According to GGA-PBEsol, HfGeW2O10 (Pmm2, no. 25) (remark: doubtful: the cell and its end members may not have kept one structure) has an enthalpy of mixing ΔH_mix from the Pmma end members HfWO5 and GeWO5 of -14.33 meV per atom.

According to r²SCAN, HfScW2Mo2 (Imm2, no. 44) has an enthalpy of formation of -0.06 eV per atom.

According to r²SCAN, a free-standing 2D crystal of RhAsI (P3m1, no. 156) (2-layer) (remark: doubtful) has a work function Φ of 4.77 eV.

At the PBE+D3(BJ) level, a (001)-oriented KO4Cl surface (Pnma, no. 62) (slab thickness = 3.6 Å) (remark: doubtful: it includes the strain energy of another functional's geometry) shows a surface energy γ of 0.21 J/m².

According to r²SCAN+D3(BJ), a Sc_Y center in YCI (C2/m, no. 12) (12.5% Sc substitution) has a density of states N(E) averaged over approximately EF ± 0.4 eV of 0.257 states/eV per atom.

At the GGA-PBE level, the (111) surface of fluorite-type SrCl2 (Fm-3m) (16.0 Å film) shows an ionisation energy of 7.32 eV.

Experimentally, bulk SnSe (Pnma) has a smallest direct gap of 1.3 eV. At the r²SCAN level, a free-standing 2D crystal of orthorhombic SnSe (Pnma, no. 62) (thickness 1 layer) shows a computed minimum direct band gap of 1.504 eV.

At the LDA level, Sc3In2N5 (Immm, no. 71) (remark: doubtful: it includes the strain energy of another functional's geometry) shows an enthalpy of formation of -1.36 eV per atom.

At the PET-MAD-S 1.6 (machine-learned potential) level, a (11-20)-oriented ScTaC2 surface (R-3m, no. 166) (slab thickness = 6.3 Å) shows a surface energy γ of 3.15 J/m².

According to GGA-PBEsol, Zn substituting for Al (10-fold site) in RuCuAl4 (R-3m) (25% Zn) has a density of states N(E) averaged over approximately EF ± 0.4 eV of 0.447 states/eV per atom.

At the GGA-PBE level, the (100) surface of Ga2Al3As5 (I-4m2) (8.1 Å film) shows a CBM depth below vacuum of 4.07 eV.

At the LDA level, AlTaO4 (I41md) shows a computed widest gap in the density of states around EF of 2.506 eV and a computed energy gap between occupied and unoccupied states of 2.506 eV.

According to GGA-PBEsol, CuBi2 (I4/mcm, no. 140) has an a-axis length of 7.029 Å, a c-axis length of 5.664 Å, a ρ of 11.43 g/cc, an average nearest-neighbor distance ⟨dNN⟩ of 2.933 Å and a closest atom–atom distance of 2.832 Å.

Measurements on bulk GaAs (phase not stated) find a band gap of 1.42 eV (298 K, direct, high purity). According to HSE06@PBE, a (11-20)-oriented wurtzite GaAs surface (P63mc, no. 186) (slab thickness = 8.0 Å) has a computed electronic band gap of 1.99 eV.

At the LDA level, Al2CS (R3m, no. 160) shows a density of states N(E) averaged over approximately EF ± 0.4 eV of 0.135 states/eV per atom.

According to PET-OMat-S (machine-learned potential), WMoNi4 (C2/m, no. 12) has a compression modulus of 231 GPa.

According to r²SCAN, a (11-20)-oriented HgZnSSe surface (R3m, no. 160) (slab thickness = 8.1 Å) has a computed electronic band gap of 1.57 eV.

At the GGA-PBEsol level, the (001) surface of pyrite-type NiS2 (Pa-3) (8.3 Å film) shows a work function Φ of 4.88 eV.

According to GGA-PBEsol, LiLa2TaO6 (P21/c, no. 14) has a computed electronic band gap of 3.90 eV.

At the HSE06@PBE level, the (10-10) surface of KAlMo2O8 (P-3m1) (9.7 Å film) shows an ionisation energy of 7.55 eV.

At the r²SCAN level, a (001)-oriented FeSi-type PtAl surface (slab thickness = 7.3 Å) shows a density of states N(E) averaged over approximately EF ± 0.2 eV of 0.320 states/eV per atom.

According to r²SCAN, Ba6SnSiO10 (I-42m, no. 121) (remark: doubtful) has a hole effective mass (harmonic mean over directions) of 1.271 m_0.

At the mBJ level, a neutral Va_N center (site 8 of 8) in GeSi5N8 (Pm, no. 6) (28-atom supercell) (remark: doubtful: the k-mesh, or the interpolation on it, may be too coarse) shows a computed widest gap in the density of states around EF of 2.065 eV.

According to GGA-PBE, the (100) surface of HfTiSi2 (Pmn21) (7.4 Å film) has a work function Φ of 3.78 eV.